According to rev-vdW-DF2//r2SCAN+rVV10, an inhibitor layer of butanoic acid (bound by nPrCOOH → C4H7O* + O* + ½ H2) on bare W(110) (1.48 nm² cell) (remark: r2SCAN+rVV10 missed its lab check on layers' densities and losses; the first product reacted further) has a coverage at saturation, defined by site exhaustion or by further molecules gaining over 1.9 eV less than the first of 4.0 molecules per nm².
At the transition-state theory on rev-vdW-DF2//r2SCAN+rVV10 level, the reaction Hf(NMe2)4 → C8H23HfN4* + H* (by C-H scission; Hf(NMe2)4 = tetrakis(dimethylamido)hafnium) at a full inhibitor layer of ethanol (bound by EtOH → C2H5O* + ½ H2; 5.4 per nm²) on bare cobalt(0001) (1.47 nm² surface unit cell, gas-phase pressure of 10 Pa) (remark: not checked against measurements; an unconfirmed saddle; the inhibitors move aside, over an unknown barrier; with estimated vibrations) shows a kB T² d ln k/dT for the reaction from the adsorbed state at 250 °C of 1.85 eV, a log10(k/s⁻¹) from the adsorbed state at 250 °C of -8.0, a log10 kr (reverse reaction, kr in s⁻¹) at 250 °C of 10.7 and a log10 of the reactive sticking coefficient at 250 °C of -22.6.
According to optB88-vdW//rev-vdW-DF2, NbCl₃/NbSi₂(10-12) (Si-terminated) (remark: the same calculation in rev-vdW-DF2 missed its lab check on binding energies; the surface itself rearranges) has a Gibbs adsorption energy within the harmonic approximation at 200 °C and 10 Pa of -2.71 eV, a Gibbs adsorption energy within the harmonic approximation at 300 °C and 10 Pa of -2.41 eV and a Gibbs adsorption energy within the harmonic approximation at 400 °C and 10 Pa of -2.11 eV.
According to hybrid DFT (HSE06), substitutional nitrogen on the oxygen site (NO) in bixbyite In₂O₃ [Ia-3, #206] (Q = +3, S = 1, ~C1) has a sum of In atomic spin populations of 0.05 electrons, a sum of N atomic spin populations of 1.23 electrons and a sum of O atomic spin populations of 0.73 electrons.
At the DFT (r2SCAN) level, an In atom (bonded to 5 O; 3.83 Å from the defect) at interstitial H (charge +1; as a hydroxyl; nearest metals Zn at 2.5 Å, In at 2.5 Å, Zn at 2.7 Å, In at 2.8 Å and Ga at 3.5 Å) in amorphous mixed oxide of indium, gallium and zinc in the atomic proportions 3:1:2 (remark: such values missed their lab check, which had only other elements; a learned potential made the glass; includes a lasting rearrangement of the glass) shows a C_Q(¹¹⁵In) of -151 MHz and a ηQ of 0.71.
At the HSE06 ΔSCF level, an O atom (bonded to 1 Si at 1.65 Å and 2 Hf at 2.20 to 2.22 Å; 0.4 Å into the amorphous SiO2 from the interface) in a stack of a-HfO₂/a-SiO₂ stack (model 2) (remark: atoms' shifts narrowly missed their lab check; one small model of the interface; includes this model's interface dipole) shows an O 1s XPS peak shift towards higher binding energy from the average position inside the amorphous HfO₂ of 0.82 eV.
According to PBEsol on HSE06 geometries, the model's only Ge atom bonded to three O and one Ge in the Ge in a stack of nitrided GeO₂/Ge(001) (remark: atoms' shifts narrowly missed their lab check; one small model of the interface) has an initial-state Ge 2p binding-energy shift (relative to the mean line inside the Ge) of 0.15 eV.
At the PBE0-D3(BJ)/SMD//B3LYP-D4 level, H₃O⁺-mediated acid hydrolysis of SiH₃-Cl at the silicon–chlorine bond in aqueous media (associative pathway, 3 additional explicit waters, etchant concentration 1 mol/L) (remark: this method missed its lab check; no saddle was found, so a constrained structure stands in for it; probably too high, as the hydronium must stay beside the bond) shows a ΔG‡(TS1) vs. separated reactants (Si–O formation, 25 °C) of 51.9 kJ/mol.
At the DFT (r2SCAN) level, an O atom (bonded to 2 Ga and 1 Zn; 3.62 Å from the defect) at interstitial H (charge -1; as a hydroxyl; nearest metals Zn at 2.3 Å, Ga at 2.5 Å, Ga at 2.5 Å, Zn at 2.6 Å and Zn at 2.8 Å) in amorphous mixed oxide of indium, gallium and zinc in the atomic proportions 2:1:2 (remark: such values missed their lab check; a learned potential made the glass; metals trap two of the electrons, and in HSE06 such forms are almost never as stable as charge +1) shows a ¹⁷O C_Q of 5.46 MHz and a ηQ of 0.46.
At the harmonic transition-state theory on optB88-vdW//rev-vdW-DF2 level, the reaction CH2CHCHCH2* + O* → CH2CHCCH2* + OH* on Mo(110) (remark: the same calculation in rev-vdW-DF2 missed its lab check on barriers) shows a log10 of the forward rate constant in site⁻¹ s⁻¹ at 200 °C and unit coverages of -1.1, a log10 of the forward rate constant in site⁻¹ s⁻¹ at 300 °C and unit coverages of 1.4, a log10 of the forward rate constant in site⁻¹ s⁻¹ at 400 °C and unit coverages of 3.2 and a log10 kb (s⁻¹ per site, unit coverages) at 300 °C of 6.3.
At the optB88-vdW on rev-vdW-DF2 geometries level, an ordered monolayer of the thiol C12H26S (R-SH → RS* + ½ H2, R = dodecyl) on (111) face of bare gold (remark: not checked against measurements; without the metal adatoms that real thiolates bind; without the herringbone reconstruction; a small difference, which magnifies errors) shows a differential reaction energy per molecule from 3.92 to 4.58 molecules/nm² (negative = favorable) of -2.2 eV and a differential reaction energy per molecule from 4.58 to 5.49 molecules/nm² (negative = favorable) of -1.0 eV.
At the r2SCAN-D4//ωB97X-D3(BJ) level, dissociative electron capture by gaseous Y(SiH₃)₃ to form the Y(SiH₃)₂⁻ anion and neutral SiH₃ (remark: not checked against measurements) shows a 0 K thermochemical limit for the reaction of 0.81 eV.
At the rev-vdW-DF2 level, RhH [Fm-3m] shows a shortest H-H interatomic distance of 2.845 Å, a shortest hydrogen-rhodium distance of 2.012 Å and a shortest Rh-Rh interatomic distance of 2.845 Å.
At the ωB97X-D3(BJ) level, gaseous Mn(CO)2⁺ (quintet, cation of: dicarbonylmanganese) shows a ZPVE of 0.407 eV, a minimum harmonic frequency ω_min of 54 cm⁻¹ and a highest harmonic vibrational frequency of 2309 cm⁻¹.
According to DFT-PBEsol, Ta_2/ML-WSe₂ (ML = monolayer) (lowest-lying isomer found, unreacted with the support) (remark: the same calculation in r2SCAN+rVV10 missed its lab check; rests on an intact structure that is metastable against reacting with the surface; the flat form isn't level) has an energy per atom to break the cluster up completely into isolated adatoms on the surface of 1.56 eV, a ΔE for detaching one adatom to infinite separation on the surface of 3.11 eV, a formation energy per atom with respect to bulk metal of 5.02 eV and an E_bind per atom, free-atom reference (positive = stable) of 3.91 eV.
According to CCSD(T)//ωB97X-D3(BJ), the gas-phase ion-pair formation e⁻ + AlH(NEtMe) → Al(NEtMe)⁺ + H⁻ + e⁻ (remark: not checked against measurements) has a 0 K thermochemical limit for the reaction of 8.85 eV.